{"compound": "KHgAs3O6", "space_group": "No. 146", "method": "PBEsol", "remark": "without LO-TO splitting", "top zone-centre optical mode [1/cm]": 812}